When the aqueous oxidation of the Si-Si bond of Si(SiH3)(OH)2-SiH3 (a cluster model of silicon) by HO2⁻ (3 further explicit waters, etchant at 1 mol/L, multistep oxidation) is calculated with ωB97M-V/SMD//B3LYP-D4 (remark: this method missed its lab check), the ΔG of the reactant complex vs. separated reactants (25 °C) is -14.9 kJ mol⁻¹, the free energy of the Si–O bond-forming transition state TS1 relative to the isolated reactants at 25 °C is 12.3 kJ mol⁻¹, the relative Gibbs energy of the intermediate adduct (25 °C, separated reactants taken as zero) is -0.9 kJ mol⁻¹, the TS2 free energy at 25 °C referenced to infinitely separated reactants (Si-O bond making, Si-Si and O-O bond breaking, 3 H transfers) is 10.2 kJ mol⁻¹ and the ΔG of the product complex vs. separated reactants (25 °C) is -563.7 kJ mol⁻¹.
When Ge-Sn bond breaking by HF2⁻(aq) in GeSn modeled as a GeH2(OH)-SnH3 cluster (3 additional explicit water molecules, 1 M etchant, direct pathway without adduct formation) is calculated with ωB97M-V/C-PCM//B3LYP-D4 (remark: this method missed its lab check), the ΔG of the reactant complex vs. separated reactants (25 °C) is 22.5 kJ mol⁻¹, the Gibbs energy of the first intermediate relative to the separated reactants (with the bond broken and a new group on the center, 25 °C) is 82.6 kJ/mol, the ΔG(TS2, Ge–F formation + H transfer) vs. separated reactants at 25 °C is 82.1 kJ mol⁻¹, the relative free energy of the bond-cleaved second intermediate bearing a new group on its center (25 °C, sum of isolated reactants set to zero) is 84.4 kJ mol⁻¹, the G(TS3, H transfer) − G(isolated reactants) at 25 °C is 97.1 kJ mol⁻¹ and the ΔG of the product complex vs. separated reactants (25 °C) is 12.3 kJ mol⁻¹.
We ran ωB97M-V/C-PCM//B3LYP-D4 on Mo-O bond breaking by HF2⁻(aq) in MoO3 modeled as a MoO2(OH)-OMoO2OH cluster (extra explicit waters: 3, etchant: 1 M, path: new group binds to the metal first) (remark: this method missed its lab check; includes the metal's uptake of water; the metal may hold too few waters; forms with a further bridge, which can be much lower, were left out) and found that its ΔG of the reactant complex vs. separated reactants (25 °C) is -26.2 kJ mol⁻¹, its Gibbs free energy of the first transition state (Mo-F bond formation and H transfer) relative to the separated reactants at 25 °C is 2.9 kJ mol⁻¹, its ΔG(INT1) at 25 °C relative to separated reactants (scissile bond intact, incoming non-water ligand coordinated to the metal) is -43.5 kJ mol⁻¹, its ΔG(TS2, Mo–F formation + H transfer) vs. separated reactants at 25 °C is -38.0 kJ mol⁻¹, its ΔG of the second intermediate vs. separated reactants (bond intact, new ligand other than H2O on the metal, 25 °C) is -67.0 kJ mol⁻¹ and its ΔG of the product complex vs. separated reactants (25 °C) is -9.7 kJ mol⁻¹.
We ran r2SCAN-D4/SMD//B3LYP-D4 on the splitting of the Si–Br bond in SiH2(SiH3)–Br (a cluster mimicking Si after halogen-based etching) on reaction with HF under aqueous conditions (plus 3 explicit H2O, etchant conc. 1 M, proceeding associatively) (remark: this method missed its lab check) and found that its ΔG of the reactant complex vs. separated reactants (25 °C) is 30.4 kJ mol⁻¹, its relative Gibbs energy of the intermediate adduct (25 °C, separated reactants taken as zero) is 1.4 kJ mol⁻¹ and its ΔG of the product complex vs. separated reactants (25 °C) is -20.7 kJ mol⁻¹.
When the aqueous oxidation of the Si-Si bond of Si(OSiH3)(SiH3)2-SiH3 (a cluster model of silicon under its native oxide) by H2O2 (microsolvated by 3 additional H2O, c(etchant) = 1 mol/L, oxidation in multiple steps) is calculated with ωB97M-V/C-PCM//B3LYP-D4 (remark: this method missed its lab check), the ΔG of the reactant complex vs. separated reactants (25 °C) is 38.1 kJ mol⁻¹, the relative Gibbs energy of the intermediate adduct (25 °C, separated reactants taken as zero) is 94.7 kJ mol⁻¹, the relative Gibbs energy of TS2 at 25 °C (forming Si-O, breaking Si-Si and O-O, transferring H, separated reactants = 0) is 120.8 kJ mol⁻¹ and the ΔG of the product complex vs. separated reactants (25 °C) is -486.5 kJ mol⁻¹.
When the Si-O bond-breaking step for hydridosilsesquioxane (cluster model SiH(OSiH3)2-OSiH3) reacting with F⁻ in water (plus 3 explicit H2O, etchant conc. 1 M, proceeding associatively) is calculated with PBE0-D3(BJ)/SMD//B3LYP-D4 (remark: this method missed its lab check), the ΔG of the reactant complex vs. separated reactants (25 °C) is 44.5 kJ mol⁻¹, the relative Gibbs energy of the intermediate adduct (25 °C, separated reactants taken as zero) is 37.2 kJ mol⁻¹, the ΔG(isolated reactants → transition state 2) for cleavage of the Si–O bond at 25 °C is 71.3 kJ mol⁻¹ and the ΔG of the product complex vs. separated reactants (25 °C) is 42.0 kJ mol⁻¹.
We ran DLPNO-CCSD(T)/CBS//B3LYP-D4 plus ωB97M-V/SMD solvation on the aqueous cleavage of the Si-Si bond of Si(BH3⁻)(SiH3)(OH)-SiH3 (a cluster model of silicon with boron) by HF (3 additional explicit water molecules, 1 M etchant, direct pathway without adduct formation) (remark: this method missed its lab check) and found that its ΔG of the reactant complex vs. separated reactants (25 °C) is 21.3 kJ mol⁻¹, its Gibbs energy of the first transition state relative to the separated reactants (Si-F forms, Si-Si breaks and 2 H transfers, 25 °C) is 111.8 kJ/mol, its Gibbs free energy change from the separated reactants to the bond-cleaved intermediate bearing a new group on the central atom at 25 °C is 75.7 kJ mol⁻¹ and its ΔG of the product complex vs. separated reactants (25 °C) is -90.1 kJ mol⁻¹.
We ran PBE0-D3(BJ)/SMD//B3LYP-D4 on the aqueous cleavage of the As-O bond of As(OH)2-OAs(OH)2 (a cluster model of the native oxide of a III-V compound of As) by OH⁻ (plus 3 explicit H2O, etchant conc. 1 M, proceeding associatively) (remark: this method missed its lab check) and found that its ΔG of the reactant complex vs. separated reactants (25 °C) is -14.4 kJ mol⁻¹, its free energy of the As–O bond-forming transition state TS1 relative to the isolated reactants at 25 °C is 36.5 kJ mol⁻¹, its relative Gibbs energy of the intermediate adduct (25 °C, separated reactants taken as zero) is 30.0 kJ mol⁻¹, its ΔG(isolated reactants → transition state 2) for cleavage of the As–O bond at 25 °C is 46.6 kJ mol⁻¹ and its ΔG of the product complex vs. separated reactants (25 °C) is -14.6 kJ mol⁻¹.
We ran r2SCAN-D4/SMD//B3LYP-D4 on the aqueous-phase peracetic acid oxidation of the Ge-Si bond in a Ge(SiH3)2F-SiH3 cluster representing SiGe (microsolvated by 3 additional H2O, c(etchant) = 1 mol/L, oxidation in multiple steps) (remark: this method missed its lab check) and found that its ΔG of the reactant complex vs. separated reactants (25 °C) is 22.9 kJ mol⁻¹, its Gibbs free energy of the first transition state (Si-O bond formation and H transfer) relative to the separated reactants at 25 °C is 62.1 kJ mol⁻¹, its G(intermediate) − G(separated reactants) with the bond still intact at 25 °C is 57.0 kJ mol⁻¹, its Gibbs energy of the second transition state relative to the separated reactants (Ge-O forms, Ge-Si breaks, O-O breaks and H transfer, 25 °C) is 46.4 kJ/mol and its ΔG of the product complex vs. separated reactants (25 °C) is -414.1 kJ mol⁻¹.
We ran ωB97M-V/SMD//B3LYP-D4 on the aqueous oxidation of the Ge-H bond of Ge(GeH3)3-H (a cluster model of germanium) by H2O2 (3 further explicit waters, etchant at 1 mol/L, one-step oxidation) (remark: this method missed its lab check) and found that its ΔG of the reactant complex vs. separated reactants (25 °C) is 27.9 kJ mol⁻¹ and its ΔG of the product complex vs. separated reactants (25 °C) is -333.6 kJ mol⁻¹.
We ran r2SCAN-D4/SMD//B3LYP-D4 on the cleavage of the Ge-H bond in GeH(GeH3)2-H (Ge cluster model) by aqueous HF2⁻ (3 additional explicit water molecules, 1 M etchant, direct pathway without adduct formation) (remark: this method missed its lab check) and found that its ΔG of the reactant complex vs. separated reactants (25 °C) is 27.2 kJ mol⁻¹, its Gibbs free energy of activation for Ge–F bond formation, Ge–H bond cleavage and H transfer at 25 °C relative to the separated reactants is 121.2 kJ mol⁻¹ and its ΔG of the product complex vs. separated reactants (25 °C) is 20.9 kJ mol⁻¹.
We ran PBE0-D3(BJ)/SMD//B3LYP-D4 on the aqueous cleavage of the Sn-O bond of Sn(CH3)(OH)2-OSn(OH)2CH3 (a cluster model of a tin-oxo resist) by HF2⁻ with NH4⁺ (via initial addition of the incoming ligand to the metal, 1 M etchant as a preformed complex, 3 added explicit waters) (remark: this method missed its lab check; includes the metal's uptake of water; the metal may hold too few waters; forms with a further bridge, which can be much lower, were left out) and found that its ΔG of the reactant complex vs. separated reactants (25 °C) is -5.1 kJ mol⁻¹, its free energy of the Sn–F bond-forming transition state TS1 relative to the isolated reactants at 25 °C is 6.1 kJ mol⁻¹, its ΔG(INT1) at 25 °C relative to separated reactants (scissile bond intact, incoming non-water ligand coordinated to the metal) is -32.8 kJ mol⁻¹, its Gibbs energy of the Sn–F bond-forming transition state (TS2) at 25 °C measured from the reactants at infinite separation is 7.4 kJ mol⁻¹, its ΔG of the second intermediate vs. separated reactants (bond intact, new ligand other than H2O on the metal, 25 °C) is -27.5 kJ mol⁻¹ and its Gibbs free energy of TS3 (2 H transfers) relative to the separated reactants at 25 °C is -4.1 kJ mol⁻¹.
We ran PBE0-D3(BJ)/SMD//B3LYP-D4 on Si-N bond breaking by acid hydrolysis (H3O⁺, aqueous) in the Si(NH2)3-N(CH3)2 cluster model of SiCN (plus 3 explicit H2O, etchant conc. 1 M, proceeding associatively) (remark: this method missed its lab check) and found that its ΔG of the reactant complex vs. separated reactants (25 °C) is -46.4 kJ mol⁻¹, its free energy of the Si–O bond-forming transition state TS1 relative to the isolated reactants at 25 °C is -14.1 kJ mol⁻¹, its G(first intermediate, adduct) − G(separated reactants) at 25 °C is -24.9 kJ mol⁻¹, its free energy at 25 °C of the second activated complex (3 hydrogen transfers) relative to the sum of the individual reactant free energies is -18.3 kJ mol⁻¹, its ΔG of the second intermediate vs. separated reactants (adduct, 25 °C) is -94.3 kJ mol⁻¹ and its Gibbs energy of the third activated complex (breaking of the Si-N bond and transfer of H) minus that of the separated reactants at 25 °C is -59.5 kJ mol⁻¹.
We ran ωB97M-V/SMD//B3LYP-D4 on the wet-etch step in which H2SO4 in water breaks the Si-O bond of the SiO2 cluster model Si(OSiH3)2(OH)-OSiH3 (extra explicit H2O: 3, etchant: 1 mol/L, preassociated, mechanism: associative) (remark: this method missed its lab check) and found that its ΔG of the reactant complex vs. separated reactants (25 °C) is 25.3 kJ mol⁻¹, its Gibbs free energy of the first transition state (Si-O bond formation and H transfer) relative to the separated reactants at 25 °C is 68.5 kJ mol⁻¹, its relative Gibbs energy of the intermediate adduct (25 °C, separated reactants taken as zero) is 68.5 kJ mol⁻¹ and its ΔG of the product complex vs. separated reactants (25 °C) is 43.0 kJ mol⁻¹.
When the aqueous cleavage of the Ga-O bond of Ga(OH)2(H2O)-OGa(OH)2(H2O) (a cluster model of Ga2O3) by HCl (3 further explicit waters, etchant at 1 mol/L, its parts already together, a path on which the metal first binds the new group) is calculated with ωB97M-V/SMD//B3LYP-D4 (remark: this method missed its lab check; includes the metal's uptake of water; the metal may hold too few waters; forms with a further bridge, which can be much lower, were left out), the ΔG of the reactant complex vs. separated reactants (25 °C) is -32.7 kJ mol⁻¹, the free energy of the Ga–Cl bond-forming transition state TS1 relative to the isolated reactants at 25 °C is -10.5 kJ mol⁻¹, the free energy at 25 °C of the intermediate with the bond unbroken and a new non-aqua ligand on the metal centre, relative to the isolated reactants is -45.2 kJ mol⁻¹, the ΔG(isolated reactants → transition state 2) for cleavage of the Ga–O bond at 25 °C is -18.9 kJ mol⁻¹ and the ΔG of the product complex vs. separated reactants (25 °C) is -30.4 kJ mol⁻¹.
When hydrolysis of the Ge–Si bond in the SiGe cluster model GeH(SiH3)2-SiH3 by H2O in aqueous solution (adduct-free direct route in pure H₂O, 3 explicit waters in addition to the reactants) is calculated with r2SCAN-D4/SMD//B3LYP-D4 (remark: this method missed its lab check), the ΔG of the reactant complex vs. separated reactants (25 °C) is 21.0 kJ mol⁻¹, the Gibbs free energy of the transition state (Ge–O formation, Ge–Si cleavage, 4 H transfers) relative to the separated reactants at 25 °C is 190.4 kJ mol⁻¹ and the ΔG of the product complex vs. separated reactants (25 °C) is 38.4 kJ mol⁻¹.
We ran LC-ωPBE-D3(BJ)/SMD//B3LYP-D4 on HF-induced Si–C bond scission in SiF3–CH3 (low-k OSG cluster model) in water (plus 6 explicit H2O, etchant conc. 1 M, proceeding associatively) (remark: this method missed its lab check) and found that its ΔG of the reactant complex vs. separated reactants (25 °C) is 33.4 kJ mol⁻¹, its Gibbs free energy of the first transition state (Si-F bond formation and H transfer) relative to the separated reactants at 25 °C is 47.7 kJ mol⁻¹, its G(first intermediate, adduct) − G(separated reactants) at 25 °C is 16.8 kJ mol⁻¹, its Gibbs energy of the Si–O bond-forming transition state (TS2) at 25 °C measured from the reactants at infinite separation is 61.2 kJ mol⁻¹, its ΔG of the second intermediate vs. separated reactants (adduct, 25 °C) is 47.8 kJ mol⁻¹ and its Gibbs energy of the third transition state relative to the separated reactants (Si-C breaks and H transfer, 25 °C) is 150.1 kJ/mol.
We ran ωB97M-V/C-PCM//B3LYP-D4 on the aqueous cleavage of the Si-O bond of Si(OH)2(O⁻)-OSiH3 (a cluster model of SiO2 in an alkali) by OH⁻ (plus 3 explicit H2O, etchant conc. 1 M, proceeding associatively) (remark: this method missed its lab check; continuum solvation is poor at so high a charge) and found that its ΔG of the reactant complex vs. separated reactants (25 °C) is -3.1 kJ mol⁻¹, its free energy of the Si–O bond-forming transition state TS1 relative to the isolated reactants at 25 °C is 50.1 kJ mol⁻¹, its relative Gibbs energy of the intermediate adduct (25 °C, separated reactants taken as zero) is 32.2 kJ mol⁻¹, its ΔG(isolated reactants → transition state 2) for cleavage of the Si–O bond at 25 °C is 36.8 kJ mol⁻¹ and its ΔG of the product complex vs. separated reactants (25 °C) is -17.1 kJ mol⁻¹.
We ran LC-ωPBE-D3(BJ)/SMD//B3LYP-D4 on the cleavage of the Si-N bond in Si(NH2)3-NH2 (a Si3N4 model cluster) by aqueous F⁻ (plus 3 explicit H2O, etchant conc. 1 M, proceeding associatively) (remark: this method missed its lab check) and found that its ΔG of the reactant complex vs. separated reactants (25 °C) is 28.0 kJ mol⁻¹, its free energy of the Si–F bond-forming transition state TS1 relative to the isolated reactants at 25 °C is 80.7 kJ mol⁻¹, its G(first intermediate, adduct) − G(separated reactants) at 25 °C is 62.5 kJ mol⁻¹, its Gibbs energy ΔG of transition state 2 (transfer of hydrogen) relative to the infinitely separated reactants at 25 °C is 61.4 kJ mol⁻¹, its ΔG of the second intermediate vs. separated reactants (adduct, 25 °C) is 42.1 kJ mol⁻¹ and its G_rel of the 3rd TS (Si-N bond-breaking step, T = 25 °C, zero at isolated reactants) is 70.2 kJ mol⁻¹.
We ran LC-ωPBE-D3(BJ)/SMD//B3LYP-D4 on the aqueous cleavage of the Hf-O bond of Hf(OH)3-OHf(OH)3 (a cluster model of HfO2) by oxalic acid (extra explicit waters: 3, etchant: 1 M, path: new group binds to the metal first) (remark: this method missed its lab check; includes the metal's uptake of water; the metal may hold too few waters; forms with a further bridge, which can be much lower, were left out) and found that its ΔG of the reactant complex vs. separated reactants (25 °C) is -108.0 kJ mol⁻¹, its free energy of the Hf–O bond-forming transition state TS1 relative to the isolated reactants at 25 °C is -93.9 kJ mol⁻¹, its ΔG(INT1) at 25 °C relative to separated reactants (scissile bond intact, incoming non-water ligand coordinated to the metal) is -134.6 kJ mol⁻¹, its Gibbs energy of the Hf–O bond-forming transition state (TS2) at 25 °C measured from the reactants at infinite separation is -94.5 kJ mol⁻¹, its ΔG of the second intermediate vs. separated reactants (bond intact, new ligand other than H2O on the metal, 25 °C) is -157.1 kJ mol⁻¹ and its ΔG of the product complex vs. separated reactants (25 °C) is -133.4 kJ mol⁻¹.
We ran ωB97M-V/C-PCM//B3LYP-D4 on the aqueous reaction Si(OH)3-OH + HF (Si-O bond cleavage) (no further explicit waters, etchant at 1 mol/L, associative path) (remark: this method missed its lab check) and found that its ΔG of the reactant complex vs. separated reactants (25 °C) is 5.2 kJ mol⁻¹, its Gibbs free energy of the first transition state (Si-F bond formation and H transfer) relative to the separated reactants at 25 °C is 99.3 kJ mol⁻¹, its relative Gibbs energy of the intermediate adduct (25 °C, separated reactants taken as zero) is 8.1 kJ mol⁻¹ and its ΔG of the product complex vs. separated reactants (25 °C) is -30.1 kJ mol⁻¹.
We ran PBE0-D3(BJ)/SMD//B3LYP-D4 on the aqueous cleavage of the Ge-O bond of Ge(OH)2F-OGe(OH)3 (a cluster model of GeO2) by F⁻ (3 further explicit waters, etchant at 1 mol/L, associative path) (remark: this method missed its lab check) and found that its ΔG of the reactant complex vs. separated reactants (25 °C) is -7.3 kJ mol⁻¹, its free energy of the Ge–F bond-forming transition state TS1 relative to the isolated reactants at 25 °C is 8.5 kJ mol⁻¹, its G(first intermediate, adduct) − G(separated reactants) at 25 °C is -25.7 kJ mol⁻¹, its Gibbs energy of the Ge–O bond-forming transition state (TS2) at 25 °C measured from the reactants at infinite separation is 8.3 kJ mol⁻¹, its ΔG of the second intermediate vs. separated reactants (adduct, 25 °C) is -1.8 kJ mol⁻¹ and its Gibbs free energy of TS3 (2 H transfers) relative to the separated reactants at 25 °C is 27.9 kJ mol⁻¹.
We ran PBE0-D3(BJ)/SMD//B3LYP-D4 on the aqueous cleavage of the Si-Ge bond of SiH(GeH3)(OH)-GeH3 (a cluster model of SiGe) by OH⁻ (3 further explicit waters, etchant at 1 mol/L, associative path) (remark: this method missed its lab check) and found that its ΔG of the reactant complex vs. separated reactants (25 °C) is -16.4 kJ mol⁻¹, its Gibbs free energy of the first transition state (Si-O bond formation and H transfer) relative to the separated reactants at 25 °C is 42.6 kJ mol⁻¹, its G(first intermediate, adduct) − G(separated reactants) at 25 °C is 6.6 kJ mol⁻¹, its ΔG(isolated reactants → transition state 2) for cleavage of the Si–Ge bond at 25 °C is 18.5 kJ mol⁻¹, its relative free energy of the bond-cleaved second intermediate bearing a new group on its center (25 °C, sum of isolated reactants set to zero) is -21.3 kJ mol⁻¹ and its G(TS3, H transfer) − G(isolated reactants) at 25 °C is -10.9 kJ mol⁻¹.
When the cleavage of the Si-N bond in Si(NH2)F2-NHSiH3 (a Si3N4 model cluster) by aqueous F⁻ (plus 3 explicit H2O, etchant conc. 1 M, proceeding associatively) is calculated with PBE0-D3(BJ)/SMD//B3LYP-D4 (remark: this method missed its lab check), the ΔG of the reactant complex vs. separated reactants (25 °C) is 25.9 kJ mol⁻¹, the free energy of the Si–O bond-forming transition state TS1 relative to the isolated reactants at 25 °C is 55.0 kJ mol⁻¹, the G(first intermediate, adduct) − G(separated reactants) at 25 °C is 28.7 kJ mol⁻¹, the free energy at 25 °C of the second activated complex (2 hydrogen transfers) relative to the sum of the individual reactant free energies is 45.8 kJ mol⁻¹, the ΔG of the second intermediate vs. separated reactants (adduct, 25 °C) is 19.2 kJ mol⁻¹ and the Gibbs free energy of TS3 (2 H transfers) relative to the separated reactants at 25 °C is 15.2 kJ mol⁻¹.